Simulation summary

| Crystal | Case | Theory | Remark | Result | expt. |
|---|---|---|---|---|---|
| orthorhombic potassium niobium oxide | external pressure of 10 GPa | TASK | doubtful | reciprocal of the direction-averaged inverse hole effective mass 1.481 mₑ | - |
| α-ThSi2-type lanthanum disilicide | - | PBEsol+SOC | doubtful: it includes the strain energy of another functional's geometry | E_form -0.7 eV/atom | formation enthalpy = -44.4 kcal/mol (298 K) |